DFT results

[PBE0-D3(BJ)//ωB97X-D3(BJ)] ion-pair production in the gas phase (e + PH2(SH) → PH(SH)⁺ + H⁻ + e) (remark: not checked against measurements): reaction threshold energy from thermochemistry at 0 K = 10.72 eV
[r2SCAN-D4//ωB97X-D3(BJ)] gas-phase dissociative electron attachment e⁻ + SiEtF3 → SiEtF2 + F⁻ (remark: not checked against measurements): reaction threshold energy from thermochemistry at 0 K = 3.59 eV
[r2SCAN-D4//ωB97X-D3(BJ)] gas-phase dissociative electron attachment e⁻ + SbHMe → SbMe⁻ + H (remark: not checked against measurements): reaction threshold energy from thermochemistry at 0 K = 1.64 eV
[ωB97M-V//ωB97X-D3(BJ)] dissociative electron attachment to gas-phase CHFCl yielding H⁻ and CFCl (remark: not checked against measurements): reaction threshold energy from thermochemistry at 0 K = 2.39 eV